First-principles data

| Compound | System | Theory | Remark | Shortest edge of the pseudocubic cell [Å] | Middle edge of the pseudocubic cell [Å] | Longest edge of the pseudocubic cell [Å] |
|---|---|---|---|---|---|---|
| La-doped polar orthorhombic HfO<sub>2</sub> (Pca2₁) with La on 6.25% of cation sites and charge-compensating vacancies on 1.56% of O sites | on a (111) polar-phase template at -2% epitaxial strain, in its own energetically favored orientation, one Hf<sub>30</sub>La<sub>2</sub>O<sub>63</sub> quasirandom configuration | r2SCAN meta-GGA | not checked against measurements | 5.044 | 5.082 | 5.238 |
| antipolar orthorhombic (Pbca) HfO2 with Tm on 6.25% of the cation sites and compensating vacancies on 1.56% of the O sites | stress-free, one quasi-random Hf30Tm2O63 cell | r2SCAN+rVV10 | not checked against measurements | 5.019 | 5.064 | 5.232 |
| antipolar orthorhombic (Pbca) HfO2 with Pr on 12.5% of the cation sites and compensating vacancies on 3.12% of the O sites | stress-free, one quasi-random Hf28Pr4O62 cell | DFT-LDA | not checked against measurements | 5.043 | 5.096 | 5.168 |
| vacancy-compensated Tb-doped ZrO<sub>2</sub> in the antipolar Pbca structure, 6.25% Tb on cation sites, 1.56% V_O on O sites | relaxed lattice parameters and positions (zero stress), one Zr<sub>30</sub>Tb<sub>2</sub>O<sub>63</sub> SQS, no configurational averaging | DFT-LDA | not checked against measurements | 5.005 | 5.061 | 5.223 |
| HfO<sub>2</sub>, tetragonal, S.G. P42/nmc, cation sites 6.25% Al and 3.12% Mo | relaxed lattice parameters and positions (zero stress), one Hf<sub>29</sub>Al<sub>2</sub>MoO<sub>64</sub> SQS, no configurational averaging | r2SCAN meta-GGA | not checked against measurements; the tetragonal cell is distorted, and is tetragonal only on average | 5.047 | 5.075 | 5.253 |
| Sc-doped polar orthorhombic Hf<sub>0.5</sub>Zr<sub>0.5</sub>O<sub>2</sub> (Pca2₁) with Sc on 12.5% of cation sites and charge-compensating vacancies on 3.12% of O sites | on a (111) polar-phase template at +2% epitaxial strain, in its own energetically favored orientation, one Hf<sub>14</sub>Zr<sub>14</sub>Sc<sub>4</sub>O<sub>62</sub> quasirandom configuration | r2SCAN+rVV10 | not checked against measurements; the best-oriented polar phase is strongly distorted | 5.087 | 5.113 | 5.255 |
| orthorhombic antipolar Hf<sub>0.5</sub>Zr<sub>0.5</sub>O<sub>2</sub> (space group No. 61, Pbca) containing gallium on 9.38% and vanadium on 9.38% of its cation sites | relaxed lattice parameters and positions (zero stress), one Hf<sub>13</sub>Zr<sub>13</sub>Ga<sub>3</sub>V<sub>3</sub>O<sub>64</sub> SQS, no configurational averaging | r2SCAN+rVV10 | not checked against measurements | 4.960 | 5.029 | 5.195 |
| polar orthorhombic (Pca21) ZrO2 with Al on 12.5% of the cation sites and compensating vacancies on 3.12% of the O sites | clamped to the polar phase's (111) plane at 0% biaxial strain, in its own lowest orientation, one quasi-random Zr28Al4O62 cell | DFT-LDA | not checked against measurements; the best-oriented polar phase is strongly distorted | 4.967 | 5.022 | 5.168 |
| tetragonal (P42/nmc) ZrO2 with Ca on 6.25% of the cation sites and compensating vacancies on 3.12% of the O sites | clamped to the polar phase's (111) plane at 0% biaxial strain, in its own lowest orientation, one quasi-random Zr30Ca2O62 cell | r2SCAN meta-GGA | not checked against measurements; the tetragonal cell has distorted in this method | 5.138 | 5.140 | 5.185 |
| tetragonal (P42/nmc) ZrO2 with Sn on 6.25% of the cation sites | clamped to the polar phase's (111) plane at 0% biaxial strain, in its own lowest orientation, one quasi-random Zr30Sn2O64 cell | r2SCAN+rVV10 | not checked against measurements | 5.079 | 5.083 | 5.228 |
| vacancy-compensated Mg-doped Hf<sub>0.5</sub>Zr<sub>0.5</sub>O<sub>2</sub> in the antipolar Pbca structure, 6.25% Mg on cation sites, 3.12% V_O on O sites | on a (111) polar-phase template at 0% epitaxial strain, in its own energetically favored orientation, one Hf<sub>15</sub>Zr<sub>15</sub>Mg<sub>2</sub>O<sub>62</sub> quasirandom configuration | DFT (PBEsol) | not checked against measurements | 5.009 | 5.082 | 5.210 |
| tetragonal (P42/nmc) phase of HfO<sub>2</sub> doped with Lu on 6.25% of cation sites, with 1.56% of the O sites vacant for charge compensation | on a (001) polar-phase template at -2% epitaxial strain, in its own energetically favored orientation, one Hf<sub>30</sub>Lu<sub>2</sub>O<sub>63</sub> quasirandom configuration | r2SCAN meta-GGA | not checked against measurements | 4.940 | 5.118 | 5.149 |
| polar orthorhombic (Pca21) HfO2 with uncompensated vacancies on 1.56% of the O sites | clamped to the polar phase's (001) plane at 0% biaxial strain, in its own lowest orientation, Hf32O63 cell | r2SCAN+rVV10 | not checked against measurements | 5.017 | 5.035 | 5.230 |
| tetragonal (P42/nmc) phase of HfO<sub>2</sub> doped with Y on 12.5% of cation sites, with 3.12% of the O sites vacant for charge compensation | on a (111) polar-phase template at -2% epitaxial strain, in its own energetically favored orientation, one Hf<sub>28</sub>Y<sub>4</sub>O<sub>62</sub> quasirandom configuration | r2SCAN meta-GGA | not checked against measurements; the tetragonal cell is distorted, and is tetragonal only on average | 5.101 | 5.113 | 5.116 |
| antipolar orthorhombic (Pbca) HfO<sub>2</sub> doped with 6.25 cat.% Sn | on a (001) polar-phase template at -2% epitaxial strain, in its own energetically favored orientation, one Hf<sub>30</sub>Sn<sub>2</sub>O<sub>64</sub> quasirandom configuration | r2SCAN meta-GGA | not checked against measurements | 4.927 | 5.150 | 5.231 |
| HfO<sub>2</sub> in the orthorhombic Pbcn structure with 3.12% Mg and 3.12% W substitution on the cation sublattice | relaxed lattice parameters and positions (zero stress), one Hf<sub>30</sub>MgWO<sub>64</sub> SQS, no configurational averaging | DFT-LDA | not checked against measurements | 4.868 | 5.141 | 5.641 |
| antipolar orthorhombic Pbca ZrO<sub>2</sub> with an uncompensated oxygen-vacancy concentration of 3.12% of O sites | Zr<sub>32</sub>O<sub>62</sub> cell, energetically most favorable orientation of this phase when held to the polar phase's (001) plane at +2% equibiaxial strain | DFT-LDA | not checked against measurements | 4.894 | 5.118 | 5.316 |
| antipolar orthorhombic (Pbca) Hf0.5Zr0.5O2 with N on 1.56% of the anion sites and F on 1.56% of the anion sites | relaxed lattice parameters and positions (zero stress), one Hf<sub>16</sub>Zr<sub>16</sub>O<sub>62</sub>NF SQS, no configurational averaging | DFT (PBEsol) | not checked against measurements | 5.012 | 5.068 | 5.233 |
| monoclinic (P21/c) HfO2 with Tb on 18.8% of the cation sites and compensating vacancies on 4.69% of the O sites | stress-free, one quasi-random Hf26Tb6O61 cell | HSE06 hybrid DFT | not checked against measurements | 5.208 | 5.215 | 5.347 |
| orthorhombic antipolar HfO<sub>2</sub> (space group No. 61, Pbca) containing lanthanum on 6.25% and niobium on 6.25% of its cation sites | on a (001) polar-phase template at -2% epitaxial strain, in its own energetically favored orientation, one Hf<sub>28</sub>La<sub>2</sub>Nb<sub>2</sub>O<sub>64</sub> quasirandom configuration | r2SCAN+rVV10 | not checked against measurements | 4.957 | 5.152 | 5.247 |
| vacancy-compensated Ba-doped HfO<sub>2</sub> in the antipolar Pbca structure, 6.25% Ba on cation sites, 3.12% V_O on O sites | on a (111) polar-phase template at +2% epitaxial strain, in its own energetically favored orientation, one Hf<sub>30</sub>Ba<sub>2</sub>O<sub>62</sub> quasirandom configuration | r2SCAN+rVV10 | not checked against measurements | 5.034 | 5.154 | 5.315 |
| tetragonal (P42/nmc) Hf0.5Zr0.5O2 with Ta on 12.5% of the cation sites and N on 6.25% of the anion sites | stress-free, one quasi-random Hf14Zr14Ta4O60N4 cell | DFT (PBEsol) | not checked against measurements | 5.043 | 5.071 | 5.182 |
| vacancy-compensated Gd-doped Hf<sub>0.75</sub>Zr<sub>0.25</sub>O<sub>2</sub> in the antipolar Pbca structure, 6.25% Gd on cation sites, 1.56% V_O on O sites | relaxed lattice parameters and positions (zero stress), one Hf<sub>23</sub>Zr<sub>7</sub>Gd<sub>2</sub>O<sub>63</sub> SQS, no configurational averaging | r2SCAN+rVV10 | not checked against measurements | 5.036 | 5.082 | 5.249 |
| orthorhombic antipolar Hf<sub>0.5</sub>Zr<sub>0.5</sub>O<sub>2</sub> (space group No. 61, Pbca) containing aluminum on 9.38% and vanadium on 9.38% of its cation sites | relaxed lattice parameters and positions (zero stress), one Hf<sub>13</sub>Zr<sub>13</sub>Al<sub>3</sub>V<sub>3</sub>O<sub>64</sub> SQS, no configurational averaging | r2SCAN+rVV10 | not checked against measurements | 4.958 | 5.053 | 5.187 |
| antipolar orthorhombic (Pbca) ZrO2 with Ca on 6.25% of the cation sites and W on 6.25% of the cation sites | stress-free, one quasi-random Zr28Ca2W2O64 cell | DFT (PBEsol) | not checked against measurements | 5.029 | 5.082 | 5.244 |
| tetragonal (P42/nmc) ZrO2 with Al on 6.25% of the cation sites and H on 3.12% of the anion sites | stress-free, one quasi-random Zr30Al2O62H2 cell | r2SCAN+rVV10 | not checked against measurements | 5.060 | 5.060 | 5.201 |
| vacancy-compensated Ga-doped ZrO<sub>2</sub> in the antipolar Pbca structure, 6.25% Ga on cation sites, 1.56% V_O on O sites | on a (111) polar-phase template at -2% epitaxial strain, in its own energetically favored orientation, one Zr<sub>30</sub>Ga<sub>2</sub>O<sub>63</sub> quasirandom configuration | DFT (PBEsol) | not checked against measurements | 4.974 | 5.045 | 5.197 |
| non-polar orthorhombic (Pbcn) Hf0.5Zr0.5O2 with Y on 6.25% of the cation sites and Ta on 6.25% of the cation sites | clamped to the polar phase's (001) plane at 0% biaxial strain, in its own lowest orientation, one quasi-random Hf14Zr14Y2Ta2O64 cell | r2SCAN+rVV10 | not checked against measurements | 5.050 | 5.255 | 5.616 |
| tetragonal (P42/nmc) ZrO2 with Sr on 3.12% of the cation sites, compensating vacancies on 1.56% of the O sites and uncompensated vacancies on 3.12% of the O sites | stress-free, one quasi-random Zr31SrO61 cell | r2SCAN meta-GGA | not checked against measurements; the tetragonal cell is distorted, and is tetragonal only on average; the atoms moved further after the cell was relaxed, which leaves some stress | 5.109 | 5.115 | 5.208 |
| polar orthorhombic (Pca21) ZrO2 with La on 6.25% of the cation sites and compensating vacancies on 1.56% of the O sites | clamped to the polar phase's (001) plane at -1% biaxial strain, in its own lowest orientation, one quasi-random Zr30La2O63 cell | r2SCAN+rVV10 | not checked against measurements | 5.036 | 5.164 | 5.247 |
| antipolar orthorhombic ZrO<sub>2</sub> (Pbca) with 3.12% N substitution on the anion sublattice and 1.56% compensating vacancies on the O sublattice | Zr<sub>32</sub>O<sub>61</sub>N<sub>2</sub> cell, energetically most favorable orientation of this phase when held to the polar phase's (001) plane at 0% equibiaxial strain | r2SCAN+rVV10 | not checked against measurements | 5.064 | 5.093 | 5.266 |
| Ba-Mo co-doped m-HfO<sub>2</sub> (P21/c), 3.12 cat% Ba and 3.12 cat% Mo | relaxed lattice parameters and positions (zero stress), one Hf<sub>30</sub>BaMoO<sub>64</sub> SQS, no configurational averaging | r2SCAN+rVV10 | not checked against measurements | 5.110 | 5.207 | 5.248 |